DFT results

CH₃NH₂ adsorbed on Ni-terminated δ-Ni₂Si(100) (axes b < a < c) / rev-vdW-DF2 / ΔZPE_ads: 0.09 eV / net adsorbate charge (Bader partitioning of the electron density): 0.14 e / work function change upon adsorption at one adsorbate per 1.05 nm²: -1.05 eV / maximum harmonic vibrational wavenumber of the adsorbate: 3417 cm-1
third transition state in the aqueous cleavage of the Ge-O bond of GeF3-OSiH3 (a cluster model of SiGe's oxide) by HCl, 3 further explicit waters, etchant at 1 mol/L, its parts already together, associative path; at this point: H transfer / B3LYP-D4/C-PCM / Ge-O bond distance (bond to the leaving group): 1.920 Å / imaginary frequency magnitude: 425 cm-1
rock salt AlN with Ca on 33.3% of the cation sites and V on 16.7% of the cation sites, stress-free, one quasi-random Al24Ca16V8N48 cell / DFT (PBEsol) (remark: the same calculation in r2SCAN+rVV10 missed its lab check) / energy relative to the wurtzite-type (B4) structure: 61.1 meV per formula unit
Re single atom on free-standing 1L h-BN with a four-atom vacancy cluster (one N plus three neighbours) whose 6 rim atoms are substituted by O / rev-vdW-DF2 on r2SCAN+rVV10 geometries (remark: the same calculation in r2SCAN+rVV10 missed its lab check; a second code binds it more weakly) / E_ads at the most favorable site, referenced to the isolated atom, positive for binding: 0.23 eV / saddle-point energy for passing through, measured from the free-atom limit: 1.33 eV
gaseous GeH2Me2⁺, doublet, cation of: dimethylgermane / ωB97X-D3(BJ) / minimum stockholder (Hirshfeld) spin population summed over the atoms of one methyl ligand: 0.05 / Hirshfeld spin pop. per CH3 ligand (max): 0.69
clean Mo(110), reaction [C8H17S]* + MoCl5 → Cl* + [C8H17S]MoCl4* at a full inhibitor layer of 1-octanethiol (bound by OctSH → C8H17S* + ½ H2; 5.9 per nm²), less one molecule per cell,, 1.54 nm² cell, gas at 10 Pa / transition-state theory on optB88-vdW//r2SCAN+rVV10 (remark: not checked against measurements; each molecule is taken to wait as the bound ion; from a constrained structure, not a true saddle; the adsorbed precursor is ionized, so this holds only at about one per cell; the rate leaves out the wait in a deeper state, so may be far too fast; the reference layer relaxed to a lower form; the top may be a constrained point on the way into the layer; with estimated vibrations) / log10 of the site-normalized net reaction rate in s⁻¹ at 250 °C, with competing channels neglected: 0.4 / log10 of the site-normalized net reaction rate in s⁻¹ at 400 °C, with competing channels neglected: 0.3 / log10 of the site-normalized net reaction rate in s⁻¹ at 550 °C, with competing channels neglected: 0.1
initially bare W(110), after adsorbing 3.5 Cl per nm², 0.85 nm² cell / rev-vdW-DF2//r2SCAN+rVV10 (remark: r2SCAN+rVV10 missed its lab check on level shifts) / electron work function: 4.60 eV / ΔΦ relative to the unmodified surface: -0.40 eV
reaction ring-C6* → chain-C6* on Al/Ni-terminated NiAl(110), chain-C6: a chain of bare carbon atoms, ring-C6: a ring of bare carbon atoms / rev-vdW-DF2 / r‡(C–C), breaking bond: 1.98 Å / ν_imag of the transition state (magnitude, slab frozen): 468 cm-1 / Q_ads^TS (Bader, net): -2.83 e / E_ZPE(TS) − E_ZPE(IS): -0.08 eV
SrCo2Al9 [P6/mmm], r2SCAN structure / hybrid DFT (HSE06) / (ρ₀λ)_a, constant mean free path: 44.0 ×10⁻¹⁶ Ω m² / (ρ₀λ)_c, constant mean free path: 23.3 ×10⁻¹⁶ Ω m² / ρλ (constant λ, from direction-averaged σ): 34.0 ×10⁻¹⁶ Ω m²
Mo substituting for Ta in amorphous Ta₅₀Si₂₀N₃₀, mean over sites / DFT (r2SCAN) (remark: not checked against measurements; a learned potential made the glass; the electronic state varies in some hops; sites were chosen for an easy hop of the host's atom) / jump barrier into an adjacent tantalum vacancy: 1.76 eV / vacancy-mechanism activation energy referenced to Ta self-diffusion, ΔEm − Eb with Eb positive for attraction: -0.15 eV
pseudomorphic Co monolayer on Cu(111) / DFT (PBEsol) (remark: the added element's arrangement is assumed) / εd (surface-layer Co, EF = 0): -1.33 eV
gas-phase reaction NbH3Cp2 → NbH2Cp2 + H / r2SCAN+rVV10//PBE0-D3(BJ) (remark: not checked against measurements) / reaction enthalpy at 298 K: 250.9 kJ mol⁻¹
wurtzite GaN with Mg on 8.33% of the cation sites and Si on 8.33% of the cation sites, (0001) film at -2% biaxial strain, one quasi-random Ga40Mg4Si4N48 cell, single domain / DFT (r2SCAN) (remark: not checked against measurements) / stress-form piezoelectric constant (e33): 0.50 C/m² / stress-form piezoelectric constant (e31): -0.61 C/m² / stress-form piezoelectric constant (e15): -0.40 C/m² / e31,f: -0.74 C/m²
gas-phase reaction Al(C2H5)2(acac) → Al(C2H5)(acac) + C2H5, acac: acetylacetonate / PBE0-D3(BJ) (remark: not checked against measurements) / reaction enthalpy at 298 K: 296.6 kJ mol⁻¹ / ΔrS(298 K, 1 bar): 194 J/(mol K)
NH3 on S's site in free-standing monolayer 2H-MoS2 / r2SCAN+rVV10 + SOC (remark: the same atoms are lower as another defect; such values missed their lab check) / donor level (+1/0) above Ev: 0.24 eV / donor ionization energy (+1/0): 1.49 eV / ε(+1/0) vs. vacuum: -5.88 eV / acceptor ionization energy (0/−1): 1.60 eV / acceptor level (0/−1) below Ec: 0.13 eV / ε(0/-1) vs. vacuum: -4.52 eV
TiN (100), bare, reaction [C4H11O3Si]* + Ru(tmm)(CO)3 → [C4H11O3Si]Ru(tmm)(CO)2* + CO (Ru(tmm)(CO)3 = tricarbonyl(trimethylenemethane)ruthenium) at a full inhibitor layer of butyltrihydroxysilane (bound by Si(nBu)(OH)3 → SiC4H11O3* + ½ H2; 5.6 per nm²), 1.78 nm² cell, gas at 10 Pa / transition-state theory on rev-vdW-DF2//r2SCAN+rVV10 (remark: not checked against measurements; from a constrained structure, not a true saddle; with estimated vibrations) / log10 of the reactive sticking coefficient at 250 °C: -84.6
the gas-phase ion-pair formation e⁻ + BCl3(py) → BCl2(py)⁺ + Cl⁻ + e⁻, py: pyridine / ωB97M-V//ωB97X-D3(BJ) (remark: not checked against measurements) / 0 K thermochemical threshold energy: 6.15 eV
(411) twin boundary in rutile SnO2 / DFT (PBEsol) (remark: not checked against measurements; a lower structure may exist) / GBE (grain boundary energy): 1.633 J m-2
reaction SiC* → C* + Si* on Si-terminated CoSi2(111) / harmonic transition-state theory on RPBE//rev-vdW-DF2 (remark: the surface itself rearranges) / log10 of the backward rate constant in site⁻¹ s⁻¹ at 300 °C and unit coverages: 6.9
H-free a-SiO_xC_y with 9 at.% C (cell composition Si₄₂C₁₀O₆₄), reaction Si-O + H2 → Si-H + H-O of one molecule with one Si-O bond, at one 1.61 Å bond picked as typical, with the attacked Si bonded to 4 O, and the leaving O to 2 Si at an angle of 121° to the bond / rev-vdW-DF2 on r2SCAN+rVV10 geometries (remark: barely checked against measurements; the glass is a bond-switching model; probably about 0.2 eV too low, to judge by coupled cluster on molecules; the attacked bond doesn't fully break) / transition-state energy relative to the gas-phase molecule and pristine glass: 2.21 eV / activation energy relative to the molecule's lowest-energy state next to the bond: 2.36 eV
single Pd adatom on free-standing graphene containing a reconstructed V2(555-777) divacancy, where it lands / r2SCAN+rVV10 (remark: this method missed its lab check) / vertical distance from the sheet midplane: 1.98 Å
interstitial F at the (113) twin boundary in C54 TiSi2, 1.4 solute atoms per nm², with a the shortest axis and c the longest / PBEsol + Landauer transport (remark: the same calculation in r2SCAN missed its lab check on pure metals' clean boundaries; may not be converged) / segregation-induced change in GB specific resistance: 0.13 fΩ m² / specific resistance (resistance × area): 1.79 fΩ m² / average electron reflection coefficient: 51.8 % / area-normalized Landauer conductance: 0.2894 ×10¹⁵ S/m²
CsCl-type CuSc, averaged over orientations, single crystal with fully diffuse surfaces / PBEsol + a Boltzmann size-effect model (remark: not checked against measurements; its bulk resistivity comes from a calculation that missed its lab check) / thin-film resistivity at 295 K and 5 nm thickness: 30.8 μΩ cm / thin-film resistivity at 295 K and 10 nm thickness: 25.7 μΩ cm / thin-film resistivity at 295 K and 20 nm thickness: 23.3 μΩ cm / thin-film resistivity at 295 K and 50 nm thickness: 22.0 μΩ cm
Pca21-phase Hf₀.₅Zr₀.₅O₂ with germanium on 3.12% of its cation sites and charge-uncompensated vacancies on 3.12% of its O sites, stress-free, one quasi-random Zr16Hf15GeO62 cell, uniform polarization reversal with the polar and spacer layers swapping roles / DFT-LDA (remark: not checked against measurements) / energy of the polarization-reversed state with respect to the starting state, for a fixed dopant arrangement: -0.5 meV per formula unit / spontaneous polarisation along c, taken as half the switched charge: 53.0 μC/cm2
gas-phase reaction Ge2H6 + H2O → GeH2(GeH3)(OH) + H2 / ωB97M(2)//PBE0-D3(BJ) (remark: not checked against measurements) / reaction enthalpy at 298 K: -0.6 kJ mol⁻¹
gaseous AgCl(C2Me2), C2Me2: 2-butyne / PBE0-D3(BJ) / Ag-Cl internuclear separation (center-ligand): 2.278 Å / Ag-C internuclear separation (center-ligand): 2.257 Å / intrinsic atomic orbital charge on the central Ag: 0.62 e / Q_Bader of the central Ag: 0.47 e
Ru at the Σ11 (113)[11̄0] symmetric tilt grain boundary of fcc Rh, one solute atom per 0.84 nm² / DFT (PBEsol) (remark: only its sign in r2SCAN was checked against measurements) / Rice-Wang strengthening energy per solute atom (positive = strengthening, negative = embrittling), solute in its most stable site on either fracture surface: 0.00 eV
diamond cubic Si [Fd-3m], Pd on Si's site / r2SCAN with HSE06 band edges / zero-phonon line (ZPL) for hole capture at q = -1: 0.95 eV
low-density amorphous InGaZnO₄ (5.53 g/cm³), O atom (bonded to 2 Ga and 2 Zn; 3.84 Å from the defect) at an O vacancy (charge +2; the missing O was bonded to 1 In, 2 Ga and 1 Zn; nearest metals Ga at 2.1 Å, Ga at 2.2 Å, In at 2.5 Å, Zn at 2.8 Å and Ga at 3.7 Å) / HSE06 on r2SCAN geometries (remark: such values missed their lab check; a learned potential made the glass) / ¹⁷O NMR quadrupolar coupling parameter C_Q: -3.41 MHz
amorphous In-Ga-Zn oxide (In:Ga:Zn = 2:2:1), O atom (bonded to 1 In and 2 Ga; 3.76 Å from the defect) at interstitial H (charge -1; as a hydroxyl; nearest metals Zn at 2.5 Å, In at 2.7 Å, Zn at 2.7 Å, In at 3.0 Å and Ga at 3.1 Å) / LAK on r2SCAN geometries (remark: such values missed their lab check; a learned potential made the glass; metals trap two of the electrons, and in HSE06 such forms are almost never as stable as charge +1) / ¹⁷O NMR quadrupolar coupling parameter C_Q: 4.69 MHz
surface-hydroxylated m-HfO₂(1̄11) (2.3 OH_t and 2.3 OH_br per nm²), O atom (in C9H17HfN2O3; bonded to H and O, and to Hf of the surface; donating an H bond to O) of the adsorbed product of the step O-Hf(C5H5)(NMe2)2* + O3 → O-Hf(C5H5)(NMe2)(NMeCH2-OOOH)* (earlier: HfCp(NMe2)3 binds at O-H and loses NMe2 as HNMe2), coverage 0.76 per nm² / r2SCAN ΔSCF on r2SCAN+rVV10 geometries (remark: not checked against measurements; the product may have lower forms) / initial-state (IS) contribution to the O 1s core-electron binding energy (CEBE) shift from O bound to another O atom in gaseous O₃: -1.25 eV
gaseous IrCp(CO)(N2), name: carbonyl(cyclopentadienyl)(dinitrogen)iridium / ωB97M-V//ωB97X-D3(BJ) / Ir 5d character of the added electron's orbital in the dissociated anion: 54 % / C 2p character of the added electron's orbital in the dissociated anion: 36 % / O 2p character of the added electron's orbital in the dissociated anion: 7 % / root-mean-square radius of the orbital occupied by the excess electron in the dissociated anion: 1.9 Å